DFT results

compound; space group; system; theory; remark; result
BaSF; C2/m; -; SevenNet-0 (machine-learned potential); -; formation energy from the elements -2.64 eV atom⁻¹
CoFeCuGe₂; Pmma; -; DFT (PBEsol); -; bulk modulus 191 GPa
Zn₆RhY₂; P3̄m1; -; HSE06 hybrid DFT; -; density of states within about 0.2 eV of the Fermi energy 0.486 states/eV per atom
SnLaSbO₆; P3̄1m; -; B1WC; -; computed Eg 3.45 eV
Ru₆NbTa₅; C2/m; neutral Ta vacancy (V_Ta) (site 1 of 3), 24 atoms per supercell, pure elements as reference; AM05; doubtful: it includes the strain energy of another functional's geometry; defect formation energy 3.87 eV
AlGeO₃; P3̄1m; (101̄0) slab, 8.4 Å thick film; DFT (PBEsol); -; VBM depth below vacuum 6.67 eV
Cu2CdSiTe4; Pmn21; -; r2SCAN meta-GGA; -; formation energy from the elements -0.23 eV atom⁻¹
PdLi₂TeO₆; R3; Br-for-Te substitution (Br_Te), sublattice concentration 1/4; r2SCAN meta-GGA; -; "computed largest energy gap near the Fermi level 0.769 eV; computed highest occupied to lowest unoccupied eigenvalue gap 0.712 eV"
Co3Cu4Ni; Pm; -; SevenNet-l3i5 (machine-learned potential); -; cell volume per atom 11.3 Å^3/atom
SnGe₂; Cmcm; (001) slab, 10.3 Å thick hydrogen-passivated film; r²SCAN+SOC; -; work function Φ 3.99 eV
MgCd₂O₃; Cmc2₁; -; r2SCAN meta-GGA; -; computed Eg 1.29 eV
UFeAs2; P4/nmm; (100) surface, 3.9 Å film; PBEsol+SOC; -; work function Φ 4.50 eV
AgMg₂Ca₃; P4/mmm; -; r²SCAN+D3(BJ); -; density of states within about 0.2 eV of the Fermi energy 0.747 states/eV per atom
Sn₄GaMg₃Sr₂; P4̄m2; neutral B at an interstitial site (Bᵢ), 30 atoms per supercell, pure elements as reference; PET-OMat-S (machine-learned potential); -; defect formation energy 2.28 eV
α-MoNiO₄; -; H-for-O substitution (H_O) (site 5 of 5), sublattice concentration 1/16; PBEsol+DMFT; -; "largest paramagnetic-state d-shell local moment at long times 1.851 Bohr magnetons; max. instantaneous d moment 1.900 Bohr magnetons"
Pb₃CdSSeTe₂; Fmmm; -; PET-OMAD-S (machine-learned potential); -; bulk modulus 37 GPa